{"compound": "monoclinic HfO2", "space_group": "P21/c", "system": "Ti on Hf's site next to interstitial Li, charge 0, spin 1/2, about C1 symmetry, nucleus: Ti with 7 O at 2.02 to 2.41 Å and 1 Li at 2.31 Å, part of the defect and with the most spin", "method": "r2SCAN on HSE06 geometries", "∫(ρ↑ − ρ↓) dV over the atom's Voronoi cell [electrons]": 0.859}